{"formula": "bare wurtzite ZnO(10-10)", "case": "etch step *ZnF + HF(g) → *ZnF-F + H (on 1 O), where F is shared with Zn (HF splitting its H-F bond; once the site has reacted with 1 HF), 1.34 nm² cell", "xc": "r2SCAN+rVV10", "Zn-F distance at the transition state (a bond that the reaction forms) [Å]": 2.16, "fluorine–hydrogen separation in the transition state for the bond that breaks [Å]": 1.13, "TS imaginary frequency (lower bound) [1/cm]": 243}